Computed values

With r2SCAN, from the optical spectrum, we obtain for Mg4Au2In5 (space group P2/m) a plasma frequency ωp of the free electrons of 6.47 eV.

With r2SCAN, from the optical spectrum, we obtain for V5C2 (space group C2/m) a plasma frequency ωp of the free electrons of 2.13 eV.